DFT results

With ωB97M-V//r2SCAN+rVV10, we obtain for the reaction Zn(PEt3)2* + 2 Cl* → Zn vacancy + ZnCl2(PEt3)2(g) at a top Zn atom (originally bonded to 4 Cl) on ZnCl2(100) (δ polymorph) (in-plane supercell area: 1.82 nm2) (remark: not checked against measurements) an E_des(etch product) of 2.44 eV.
With RPBE//r2SCAN+rVV10, we obtain for the reaction Cu(SCH3)2* → Cu vacancy + Cu(SCH3)2(g) at a top Cu atom (originally bonded to 4 Cl) on CuCl2 surface with (001) orientation (in-plane supercell area: 1.67 nm2) (remark: not checked against measurements; a lower magnetic state may exist; its electronic state is in doubt) an E_des(etch product) of 1.30 eV.
With r2SCAN+rVV10, we obtain for the reaction La(tfac)* + 2 F* → La vacancy + LaF2(tfac)(g) (tfac = trifluoroacetylacetonate) at a top La atom (originally bonded to 9 F) on LaF3 surface with (0001) orientation (in-plane supercell area: 1.33 nm2) (remark: not checked against measurements) an E_des(etch product) of 6.10 eV.
With rev-vdW-DF2//r2SCAN+rVV10, we obtain for the reaction Al(PEt3)* + 3 F* → Al vacancy + AlF3(PEt3)(g) at a top Al atom (originally bonded to 5 F) on alpha-AlF3 (01-12), 5-fold coordinated site (in-plane supercell area: 1.92 nm2) (remark: not checked against measurements) an E_des(etch product) of 4.94 eV.
With r2SCAN+rVV10, we obtain for the reaction Sn(HCOO)4* → Sn vacancy + Sn(HCOO)4(g) at a top Sn atom (originally bonded to 6 F) on SnF4 surface with (001) orientation (in-plane supercell area: 1.65 nm2) (remark: not checked against measurements; a state may be metastable) an E_des(etch product) of 4.05 eV.
With RPBE//r2SCAN+rVV10, we obtain for the reaction Zr(HCOO)* + 3 F* → ZrF3(HCOO)(g) at the added Zr atom (originally bonded to 6 F) on β-ZrF4(100) with one added ZrF4 unit (1.54 nm² cell) (remark: not checked against measurements) an E_des(etch product) of -0.17 eV.
With r2SCAN+rVV10, we obtain for the reaction LaI2* + Cl* → La vacancy + LaClI2(g) at a top La atom (originally bonded to 8 Cl) on LaCl3 surface with (10-10) orientation (in-plane supercell area: 1.96 nm2) (remark: not checked against measurements) an E_des(etch product) of 5.07 eV.
With rev-vdW-DF2//r2SCAN+rVV10, we obtain for the reaction Sc(hfac)3* + 3 H* (on O) → Sc vacancy holding 3 H + Sc(hfac)3(g) at a top Sc atom (originally bonded to 5 O) on bare bixbyite Sc2O3(111) (1.67 nm² cell) (remark: not checked against measurements; a state may be metastable; crowded by its periodic images; the last uptake includes an O atom's return to its site) an E_des(etch product) of 4.02 eV.
Calculations on the reaction Zr(acac)* + 3 F* → Zr vacancy + ZrF3(acac)(g) at a top Zr atom (originally bonded to 6 F; already out on the surface, 6.4 Å from its lattice site) on fluorinated (-111) surface of monoclinic ZrO2 with 18.0 F atoms per nm² (1.33 nm² cell of a rebuilt version of the surface) with ωB97M-V//r2SCAN+rVV10 (remark: not checked against measurements; includes a rearrangement of the surface; the surface has many rebuilt forms, and lower ones may exist; the surface is metastable, as it has a lower form) yield an E_des(etch product) of 3.26 eV.
Calculations on the reaction Al(dmae)3* → Al vacancy + Al(dmae)3(g) (dmae = 2-dimethylaminoethoxide) at a top Al atom (originally bonded to 3 F and 3 O) on fluorine-passivated α-Al2O3(0001) with 10.2 fluorine atoms per nm² (1.37 nm² cell of a rebuilt version of the surface) with ωB97M-V//r2SCAN+rVV10 (remark: not checked against measurements; the surface has many rebuilt forms, and lower ones may exist) yield an E_des(etch product) of 7.75 eV.
With ωB97M-V//r2SCAN+rVV10, we obtain for the reaction Sr(CH3COO)2* → Sr vacancy + Sr(CH3COO)2(g) at a top Sr atom (originally bonded to 7 F) on SrF2 surface with (111) orientation (in-plane supercell area: 1.29 nm2) (remark: not checked against measurements) an E_des(etch product) of 5.85 eV.
With rev-vdW-DF2//r2SCAN+rVV10, we obtain for the reaction Cu(PMe3)* + I* → Cu vacancy + CuI(PMe3)(g) at a top Cu atom (originally bonded to 3 I) on CuI(110) (1.52 nm² cell) (remark: not checked against measurements; includes a rearrangement of the surface; the vacancy's form may be peculiar to r2SCAN+rVV10) an E_des(etch product) of 2.21 eV.
With rev-vdW-DF2//r2SCAN+rVV10, we obtain for the reaction Mn(CH3COO)2* → Mn vacancy + Mn(CH3COO)2(g) at a top Mn atom (originally bonded to 5 Cl) on MnCl2(10-14) (1.58 nm² cell) (remark: not checked against measurements) an E_des(etch product) of 2.39 eV.
Calculations on the reaction In(OiPr)2* + F* → In vacancy + InF(OiPr)2(g) at a top In atom (originally bonded to 3 O and 3 F) on surface-fluorinated bixbyite In2O3(111) (F coverage: 3.4 atoms/nm²) (in-plane supercell area: 1.78 nm2) with rev-vdW-DF2//r2SCAN+rVV10 (remark: not checked against measurements) yield an E_des(etch product) of 6.10 eV.
With ωB97M-V//r2SCAN+rVV10, we obtain for the reaction GaBr2* + F* → GaFBr2(g) at the added Ga atom (originally bonded to 6 F) on GaF3(01-12) with one added GaF3 unit (2.01 nm² cell) (remark: not checked against measurements; a state may be metastable) an E_des(etch product) of 2.49 eV.
Calculations on the reaction Hf(C2H5)* + 3 F* → Hf vacancy + HfF3(C2H5)(g) at a top Hf atom (originally bonded to 6 F) on non-crystalline HfOF2 (in-plane supercell area: 1.39 nm2) with HSE06-D3(BJ)//r2SCAN+rVV10 (remark: not checked against measurements; a state may be metastable; one site of one small amorphous model) yield an E_des(etch product) of 2.51 eV.